DFT results

## SmIr2Ge2 (P4/nmm)
r²SCAN results
volume-specific absorption cross-section σ_abs/V of a small sphere in H₂O (400–700 nm): 18 μm²/μm³
volume-specific absorption cross-section σ_abs/V of a small sphere in H₂O (700–1350 nm): 5.6 μm²/μm³

## Ba₂Ir₃InSn₄ (P4̄m2)
r²SCAN results
volume-specific absorption cross-section σ_abs/V of a small sphere in H₂O (400–700 nm): 25 μm²/μm³
volume-specific absorption cross-section σ_abs/V of a small sphere in H₂O (700–1350 nm): 6.3 μm²/μm³

## MgPdIn₅ (P4/mmm)
r²SCAN results
volume-specific absorption cross-section σ_abs/V of a small sphere in H₂O (400–700 nm): 8.2 μm²/μm³
volume-specific absorption cross-section σ_abs/V of a small sphere in H₂O (700–1350 nm): 2.0 μm²/μm³

## Ba₂Pt₂Ga (C2/c)
r²SCAN results
volume-specific absorption cross-section σ_abs/V of a small sphere in H₂O (400–700 nm): 22 μm²/μm³
volume-specific absorption cross-section σ_abs/V of a small sphere in H₂O (700–1350 nm): 5.2 μm²/μm³